Compound & Space group & Functional & Remark & CBM effective mass [mₑ] \\
\hline
CuAgZnSiSe4 & I-4 & DFT-r2SCAN & - & 0.12 \\
Li2ScBS4 & I-4 & DFT-r2SCAN & - & 1.09 \\
Al1 Ga1 I6 Sn1 & No. 146 & SCAN+rVV10 & doubtful & 1.02 \\
ordered Sn$_{0.5}$Ge$_{0.5}$Se$_{0.75}$Te$_{0.25}$ & No. 6 & r²SCAN+rVV10 & - & 0.41 \\
Cd1 Hg1 Se2 Te1 Zn1 & No. 8 & DFT-HSE06 & - & 0.06 \\
C2 Si1 Ti1 & No. 156 & OFR2 & doubtful & 0.30 \\
Cu2 Mg1 O4 Si1 & No. 12 & DFT-PBEsol & - & 0.51 \\
ordered Rb$_{0.5}$Cs$_{0.5}$ScSe$_{2}$ & No. 187 & rSCAN & - & 0.64 \\